Computed values

r2SCAN+rVV10 gives one CH4 molecule in a-SiO$_{2}$ (normal density, bond-switching model) (bottleneck of one cell, ring = 7 Si + 7 O, d(bottleneck center–nearest atom) = 2.23 Å in the unperturbed host, guest–host d$_{min}$ = 1.95 Å for H···O) (remark: not checked against measurements; the glass is a bond-switching model) an E$_{a}$ for permeation (highest transition state on the easiest route through the glass vs. the free gas) of 1.32 eV, a bottleneck energy of the easiest diffusion path through the glass, relative to the most stable site of 1.53 eV and a ΔZPE (permeation barrier) of 0.16 eV. RPBE predicts that the (42$\bar{6}$1) twin interface in MoP (WC type) (remark: not checked against measurements) has a grain-boundary energy, γ$_{GB}$ of 1.629 J/m^2. DD-r2SCAN predicts that N on O's site next to interstitial H in monoclinic HfO2 in P21/c (on the O site with 3 Hf neighbours at a mean 2.08 Å, net spin 0 μB at charge +2 and 1 μB at charge +1) (remark: one charge is never the lowest (negative U)) has a (2+/+) double donor level above the valence band of 2.23 eV and a (2+/+) double donor level below the conduction band of 4.35 eV. HSE06 on r2SCAN+rVV10 geometries gives P42/nmc tetragonal ZrO$_{2}$, Lu on 18.8% of cation sites, compensating O vacancies on 4.69% of O sites (fully relaxed, single Zr$_{26}$Lu$_{6}$O$_{61}$ SQS) (remark: the same calculation in r2SCAN+rVV10 missed its lab check; the polar phase is strongly distorted; nearer to cubic than to tetragonal) a total energy difference with respect to the polar Pca2_1 polymorph of -56.9 meV per formula unit. HSE06 on r2SCAN+rVV10 geometries gives monoclinic (P21/c) Hf0.5Zr0.5O2 with Sc on 6.25% of the cation sites and compensating vacancies on 1.56% of the O sites (clamped to the polar phase's (001) plane at +2% biaxial strain, in its own lowest orientation, one quasi-random Hf15Zr15Sc2O63 cell) (remark: not checked against measurements) a theoretical bandgap energy (counting any defect levels) of 5.03 eV. r2SCAN + harmonic transition-state theory gives a near-interface Si dangling bond with three N back-bonds at Si$_{3}$N$_{4}$ on both polar faces of Al$_{0.25}$Ga$_{0.75}$N (5.1 Å into the amorphous Si3N4 from interface 2, the N face, (000-1), of Al0.25Ga0.75N against Si3N4, total charge 0, reaction: Si• + HF → Si-F + H) (remark: one path at one site in one model; a higher saddle may be missing; more than one step, with one saddle converged; only H's modes are counted; no tunnelling; not checked against measurements) a kinetic isotope effect on the reverse rate constant, k$_{H}$/k$_{D}$, at 125 °C of 1.3 and a kinetic isotope effect on the reverse rate constant, k$_{H}$/k$_{D}$, at 400 °C of 1.4. DFT (r2SCAN) gives an Cu atom inserted into amorphous TiSi (inserted into the largest voids, then relaxed, average over sites) (remark: this method missed its lab check; a learned potential made the glass; other atoms move most in some hops; single hops understate the barrier to diffusion) a single-hop diffusion barrier, easiest hop of 1.38 eV and an E$_{sol}$ at the TS of the minimum-barrier hop (vs. bulk Cu) of 1.37 eV. rev-vdW-DF2 gives Si$_{2}$ adspecies on the Si termination of tetragonal WSi$_{2}$(112) (remark: this method missed its lab check; the surface itself rearranges) a formation energy relative to SiH$_{4}$(g) and H$_{2}$(g) of -0.51 eV. transition-state theory on rev-vdW-DF2//r2SCAN+rVV10 (no better than guessing on published processes) gives the initial uptake of bis(ethylcyclopentadienyl)ruthenium after the inhibitor butylphosphonic acid (100 Pa; a full layer wherever it stays) on bare Ru(0001) vs. hydroxylated m-ZrO$_{2}$($\bar{1}$11), σ(μ-OH) = 4.5 nm⁻² (precursor gas at 10 Pa) (remark: this method missed its lab check on sticking probabilities; first steps on ideal surfaces, not a film's selectivity; this approach missed its lab check on selectivity; uptake on Ru(0001) may be too low; uptake on ZrO2 may be too low) a log10 of the relative uptake rate on Ru(0001) versus ZrO$_{2}$ at 150 °C of -51.1 and a log10 of the relative uptake rate on Ru(0001) versus ZrO$_{2}$ at 250 °C of -41.3. DD-RSH-CAM predicts that strontium substituting for silicon in 4H-SiC (site 2a, first coordination shell 4 × C, average site–C distance 1.88 Å) has a d$_{min}$(Sr–C), q = -1 of 2.29 Å and a magnitude of the Sr displacement from its lattice site for defect charge -1 of 0.18 Å. DFT (r2SCAN) predicts that an Mo atom inserted into amorphous Zr$_{2}$Al$_{2}$O$_{7}$ (in the 0 charge state, mean over the most stable site of each cell) (remark: not checked against measurements; a learned potential made the glass) has a solution energy referenced to bulk Mo of 3.63 eV and a solution energy (atomic Mo reference) of -1.99 eV. PBEsol ΔSCF on r2SCAN geometries predicts that an oxygen–hydrogen defect pair (O$_{\mathrm{N}}$–H$_{\mathrm{i}}$) in GaN (charge 0, atom: N with 4 Ga at 1.92 to 1.96 Å, 2.4 Å from the defect) (remark: such values missed their lab check) has a N 1s core-electron binding energy shift (ΔCEBE) relative to the pristine lattice of -0.26 eV. r2SCAN-D4//ωB97X-D3(BJ) predicts that the gas-phase dissociative electron attachment e⁻ + SeCl(SMe) → SeCl⁻ + SMe (remark: not checked against measurements) has a minimum energy thermochemically required for the reaction at 0 K of 0.12 eV. PBEsol + Landauer transport predicts that the Σ5 (001) twist grain boundary in CsCl-type RhAl (remark: the same calculation in r2SCAN missed its lab check on pure metals' clean boundaries) has a RA of 3.37 fΩ m², an electron reflection coefficient R (mean) of 61.8 % and a Landauer conductance per unit area of 0.1833 ×10¹⁵ S/m². r2SCAN+rVV10 predicts that CF$_{3}$COOH(ads) on surface-fluorinated α-phase Al$_{2}$O$_{3}$(0001) with 15.3 bridging F per 100 Å² (molecular adsorption, coverage 0.73 nm⁻²) (remark: not checked against measurements) has an E$_{slab}$+ads − E$_{slab}$ − E$_{ads}$,free of -0.36 eV. DFT (PBEsol) predicts that polar orthorhombic (Pca21) Hf0.5Zr0.5O2 with Y on 12.5% of the cation sites and compensating vacancies on 3.12% of the O sites (stress-free, one quasi-random Hf14Zr14Y4O62 cell, single domain, axis 1 the long one and 3 along the polarization as counted from fluorite) (remark: not checked against measurements) has an e31 piezoelectric coefficient of 0.24 C/m², an e32 piezoelectric coefficient of -1.01 C/m², an e15 piezoelectric coefficient of 0.25 C/m² and an e24 piezoelectric coefficient of 0.79 C/m². RPBE predicts that a single Co adatom at an A step (with a square microfacet) of Co(0001) (remark: the same calculation in r2SCAN+rVV10 missed its lab check on metal adatoms) has a step-foot adsorption energy, E$_{ads}$ = E(slab+atom) − E(slab) − E(atom) of -4.066 eV. scalar-relativistic r2SCAN gives the Sn–Pb pair (neutral atoms, isolated) (lowest of the calculated electronic states) an energy of the highest occupied orbital at an internuclear distance of 1.5 Å of -6.03 eV, an energy of the highest occupied orbital at an internuclear distance of 1.6 Å of -5.85 eV, an energy of the highest occupied orbital at an internuclear distance of 1.8 Å of -5.53 eV, an energy of the highest occupied orbital at an internuclear distance of 2 Å of -5.26 eV, an energy of the highest occupied orbital at an internuclear distance of 2.2 Å of -4.89 eV and an energy of the highest occupied orbital at an internuclear distance of 2.4 Å of -4.62 eV. rev-vdW-DF2 with HSE06 band edges predicts that I on Te's site in alpha-As2Te3 in C2/m (on the 4i site with 3 As neighbours at a mean 2.82 Å, with the pure elements as reservoirs) (remark: a lower state may be missing; not checked against measurements) has an E$_{form}$ (E$_{F}$ at midgap) of 0.15 eV and a favored charge state for the Fermi level at the gap center of 1 e. r2SCAN+rVV10 gives SF$_{6}$ adsorbed on the fluorinated m-ZrO$_{2}$($\bar{1}$11) surface with a surface F density of 18.0 nm⁻² (molecular adsorption, coverage 0.75 nm⁻²) (remark: not checked against measurements; the surface is metastable, as it has a lower form) an E$_{slab}$+ads − E$_{slab}$ − E$_{ads}$,free of -0.36 eV. r2SCAN molecular dynamics predicts that a recoiling Si atom in Si in Fd-3m (bonded to 4 Si, 144-atom cell at 0 K, kicked along [1 0.31 -0.38], 56° from pointing at a bonded neighbour, on a line that passes 0.2 Å from the Si atom 4.5 Å ahead) has a maximum PKA displacement at a recoil energy of 6.91 eV of 1.99 Å, a maximum PKA displacement at a recoil energy of 8.29 eV of 2.33 Å, a maximum PKA displacement at a recoil energy of 9.95 eV of 2.62 Å, a maximum PKA displacement at a recoil energy of 11.9 eV of 2.83 Å, a maximum PKA displacement at a recoil energy of 14.3 eV of 3.05 Å and a maximum PKA displacement at a recoil energy of 15.7 eV of 3.19 Å. DD-PBE0 predicts that a +2 charged peroxide defect (self-trapped holes) in amorphous indium gallium zinc oxide (In:Ga:Zn = 2:1:3) (on atoms within a few Å of an O site at the top of the valence band, originally bonded to Ga at 1.98 Å, Zn at 2.02 Å, In at 2.22 Å, In at 2.30 Å, Fermi level at the conduction band minimum, against the perfect film) (remark: a learned potential made the glass; not checked against measurements, and a related check on crystals missed; one site in one model) has a formation energy in charge state +2 of 4.17 eV. rev-vdW-DF2//r2SCAN+rVV10 predicts that the etch step *NbBr2 + *Br → NbBr3(g) (the Nb is an adatom, and takes Br from the terrace) on Nb(110) with 3.3 Br per nm² on its terrace (1.23 nm² cell) (remark: not checked against measurements) has a ΔE‡ of 0.40 eV and a reverse barrier from the adsorbed products of 0.24 eV. RPBE//rev-vdW-DF2 predicts that the conversion of adsorbed MoF$_{5}$ and adsorbed SiH$_{3}$ into adsorbed MoF$_{4}$ and adsorbed SiH$_{3}$F on Si-terminated Mo$_{3}$Si(110) has an activation barrier with respect to the separately adsorbed reactants of 0.54 eV.